Simulation summary

Ga2N5Sc3 [C2/m] ((010) plane strained biaxially by +3%) was studied in PET-OMat-S (machine-learned potential), where its E_strained − E_unstrained equals 20.46 meV/atom and its direction-averaged in-plane stress σip (positive for tension) equals 9.268 GPa.
Within PET-MAD-S 1.6 (machine-learned potential), SrAu2GeO4 [I222] (-1% uniaxial strain along [010]) is found to have an E_strained − E_unstrained of 0.611 meV/atom and an applied uniaxial stress (σ > 0 for tension) of -1.163 GPa.
Within PBEsol, magnesium tetraboride [Pnma] ((001) plane strained biaxially by +1.2%) is found to have an E_strained − E_unstrained of 2.321 meV/atom and a direction-averaged in-plane stress σip (positive for tension) of 3.551 GPa.
Sc4C3 [I-43d] (-2.4% biaxial strain in the (110) plane) was studied in r2SCAN-L, where its E_strained − E_unstrained equals 12.49 meV/atom and its direction-averaged in-plane stress σip (positive for tension) equals -6.032 GPa.
Within SevenNet-0 (machine-learned potential), B2Co9Ge4 [I-42m] (uniaxial strain ε = +4.5% along [001]) is found to have an E_strained − E_unstrained of 10.34 meV/atom and an applied uniaxial stress (σ > 0 for tension) of 6.716 GPa.
Within SevenNet-0 (machine-learned potential), Cu4PbS4Se2Si [Cm] ((001) plane strained biaxially by -1.2%) is found to have an E_strained − E_unstrained of 1.428 meV/atom and a direction-averaged in-plane stress σip (positive for tension) of -0.916 GPa.
L10 AuCu [P4/mmm] ((100) plane strained biaxially by -4.5%) was studied in r2SCAN+SOC (remark: doubtful), where its E_strained − E_unstrained equals 13.14 meV/atom.
Within PET-OMat-S (machine-learned potential), Cs3SO4H [P-43m] (+2% uniaxial strain along [111]) is found to have an E_strained − E_unstrained of 0.898 meV/atom and an applied uniaxial stress (σ > 0 for tension) of 0.552 GPa.
Within MACE-MPA-0 (machine-learned potential), FeGe2 [I4/mcm] (+4.5% shear strain between [110] and [001]) is found to have an E_strained − E_unstrained of 3.347 meV/atom and a τ_shear of 1.613 GPa.
AlGaZn2 [C2/m] (+2.4% biaxial strain in (001), no Poisson relaxation) was studied in PBEsol (remark: doubtful), where its E_strained − E_unstrained equals 10.03 meV/atom.
Within PET-OMAD-S (machine-learned potential), NbPd6Cu [Amm2] (+3% biaxial strain in the (010) plane) is found to have an E_strained − E_unstrained of 25.25 meV/atom and a direction-averaged in-plane stress σip (positive for tension) of 8.989 GPa.
Within PET-OMat-S (machine-learned potential), Fe7Ni [Cmmm] ((001) plane strained biaxially by +3.6%) is found to have an E_strained − E_unstrained of 23.16 meV/atom and a direction-averaged in-plane stress σip (positive for tension) of 8.550 GPa.
Within EAM (force field), gamma′-Ni3Al [Pm-3m] (-1% biaxial strain in the (001) plane) is found to have an E_strained − E_unstrained of 1.203 meV/atom and a direction-averaged in-plane stress σip (positive for tension) of -1.727 GPa.
C6H9N3S2 [P21] ((001) plane strained biaxially by -2.4%) was studied in r2SCAN+D3(BJ), where its E_strained − E_unstrained equals 0.765 meV/atom and its direction-averaged in-plane stress σip (positive for tension) equals -0.461 GPa.
B4In2PSb5 [P3m1] ((0001) plane strained biaxially by +1.5%) was studied in rev-vdW-DF2 (remark: doubtful), where its E_strained − E_unstrained equals 4.597 meV/atom.
Within r2SCAN+D3(BJ), B4CCl6O [R3m] (+1.5% shear, axes [11-20] and [0001]) is found to have an E_strained − E_unstrained of 0.058 meV/atom and a τ_shear of 0.057 GPa.
Mo3S4Te4W [P-6m2] (+2.25% shear, axes [11-20] and [1-100]) was studied in rev-vdW-DF2, where its E_strained − E_unstrained equals 1.332 meV/atom and its τ_shear equals 1.153 GPa.
Within SevenNet-l3i5 (machine-learned potential), V3B2 [P4/mbm] (-0.8% biaxial strain in the (001) plane) is found to have an E_strained − E_unstrained of 1.826 meV/atom and a direction-averaged in-plane stress σip (positive for tension) of -3.653 GPa.
AgPt4Sb3Sr2 [P-4m2] (uniaxial strain ε = -3% along [001]) was studied in PBEsol, where its E_strained − E_unstrained equals 3.313 meV/atom and its applied uniaxial stress (σ > 0 for tension) equals -1.738 GPa.
Within PBEsol, Ba4Ta2O9 [P63/m] (+1.2% uniaxial strain along [1-100]) is found to have an E_strained − E_unstrained of 0.732 meV/atom and an applied uniaxial stress (σ > 0 for tension) of 1.122 GPa.
Within PET-MAD-S 1.6 (machine-learned potential), O4TiW [I41md] (+2.4% biaxial strain in (001), no Poisson relaxation) is found to have an E_strained − E_unstrained of 20.61 meV/atom and a direction-averaged in-plane stress σip (positive for tension) of 11.95 GPa.
CdO6SnZn3 [R3m] (+4.5% shear, axes [1-100] and [0001]) was studied in r²SCAN, where its E_strained − E_unstrained equals 2.578 meV/atom and its τ_shear equals 1.461 GPa.
DyNiRu [Imma] ((100) plane strained biaxially by -3.6%) was studied in PET-OMat-S (machine-learned potential), where its E_strained − E_unstrained equals 26.51 meV/atom and its direction-averaged in-plane stress σip (positive for tension) equals -7.627 GPa.
RhTa5 [Cmmm] (uniaxial strain ε = +3% along [100]) was studied in r2SCAN+D3(BJ)-ATM, where its E_strained − E_unstrained equals 7.329 meV/atom and its applied uniaxial stress (σ > 0 for tension) equals 4.895 GPa.
AlO3Si [P-31m] (uniaxial strain ε = -2% along [1-100]) was studied in SevenNet-l3i5+D3(BJ) (machine-learned potential), where its E_strained − E_unstrained equals 4.152 meV/atom and its applied uniaxial stress (σ > 0 for tension) equals -6.109 GPa.
Ag2SnSe3 [Cmc21] (-3% biaxial strain in the (001) plane) was studied in PBEsol, where its E_strained − E_unstrained equals 10.64 meV/atom and its direction-averaged in-plane stress σip (positive for tension) equals -2.012 GPa.
Within r²SCAN, Ti2NbMn3 [P4/mmm] (-1.5% uniaxial strain along [001]) is found to have an E_strained − E_unstrained of 3.146 meV/atom and an applied uniaxial stress (σ > 0 for tension) of -4.886 GPa.
Within GFN1-xTB (tight binding), CGe3Sn4 [P3m1] (+3.6% shear, axes [0001] and [1-100]) is found to have an E_strained − E_unstrained of -0.687 meV/atom and a τ_shear of 0.442 GPa.
Within PET-OMAD-S (machine-learned potential), BGa2Mn2Y2 [C2/m] ((100) plane strained biaxially by -1%) is found to have an E_strained − E_unstrained of 2.106 meV/atom and a direction-averaged in-plane stress σip (positive for tension) of -1.986 GPa.
Within PET-OMat-S (machine-learned potential), PuPt2Si2 [P4/nmm] (+0.5% biaxial strain in the (001) plane) (remark: not the ground state) is found to have an E_strained − E_unstrained of 0.388 meV/atom and a direction-averaged in-plane stress σip (positive for tension) of 0.705 GPa.
Within SevenNet-0 (machine-learned potential), CuLi14MnO9 [P3] ((0001) plane strained biaxially by +3%) is found to have an E_strained − E_unstrained of 5.826 meV/atom and a direction-averaged in-plane stress σip (positive for tension) of 3.218 GPa.
Within PBEsol, Ga2In2P3Sb [Cm] ((010) plane strained biaxially by -3%) is found to have an E_strained − E_unstrained of 17.68 meV/atom and a direction-averaged in-plane stress σip (positive for tension) of -3.768 GPa.